DFT results

Calculations on B3C2Gd2(010) surface in No. 65 (20.5 Å thick layer) with SevenNet-l3i5 (machine-learned potential) yield a γ_surf of 2.61 J/m2.
Calculations on CGe3Si2(11-20) surface in No. 156 (7.4 Å thick layer) with hybrid DFT (HSE06) (remark: doubtful: it includes the strain energy of another functional's geometry) yield a γ_surf of 1.00 J/m2.
With hybrid DFT (HSE06), we obtain for CaTl3(311) surface in No. 221 (4.3 Å thick layer) (remark: doubtful: it includes the strain energy of another functional's geometry) a γ_surf of 0.54 J/m2.
Calculations on Heusler Au2InY(110) surface (9.7 Å thick layer) with DFT-LDA (remark: doubtful: it includes the strain energy of another functional's geometry) yield a γ_surf of 1.23 J/m2.
Calculations on Au4La3Sn2(010) surface in No. 12 (4.7 Å thick layer) with r2SCAN+SOC (remark: doubtful: it includes the strain energy of another functional's geometry) yield a γ_surf of 1.06 J/m2.
Calculations on ruthenia(110) surface in No. 136 (6.3 Å thick layer) with HSEsol (remark: doubtful: it includes the strain energy of another functional's geometry) yield a γ_surf of 1.73 J/m2.
With DFT-LDA, we obtain for CHf4N(100) surface in No. 109 (11.3 Å thick layer) (remark: doubtful: it includes the strain energy of another functional's geometry) a γ_surf of 2.71 J/m2.
Calculations on MoTa3(110) surface in No. 74 (7.9 Å thick layer) with DFT (r2SCAN) yield a γ_surf of 3.00 J/m2.